When SrCu2GeSi (I4mm) is calculated with PBEsol, the formation energy from the elements is -0.41 eV/atom.
We ran LDA on Ru5RhAl6 (P4/mmm) and found that its mean density of states in a window of roughly ±0.4 eV centred on EF is 0.670 states/eV per atom.
When Ag2RuBr6 (R-3) is calculated with rVV10, the B0 is 26 GPa.
We ran r2SCAN+D3(BJ) on Sc6YGaO12 (R-3) and found that its conduction-band effective mass is 1.85 m₀.
When CsAcF4 (P4/mmm) (ε = +3% along [001], all other strain components zero) is calculated with HSEsol, the computed bandgap energy is 7.76 eV.
We ran r²SCAN on BeZnSe2 (P3m1) (-4.5% uniaxial strain along [0001], other dimensions held) and found that its average nearest-neighbor distance ⟨dNN⟩ is 2.253 Å, its shortest bond length from Se to its first coordination sphere is 2.175 Å and its maximum distance from Se to its first-shell neighbors is 2.375 Å.
We ran HISS on CrGe (P213) (ε_biax = +1% in the (001) plane) (remark: doubtful) and found that its E_strained − E_unstrained is 0.684 meV/atom and its mean in-plane stress σ∥ (positive = tensile) is 0.578 GPa.
When LiYPdSi (F-43m) is calculated with LDA (remark: without LO-TO splitting), the highest optical phonon frequency at Γ is 364 1/cm.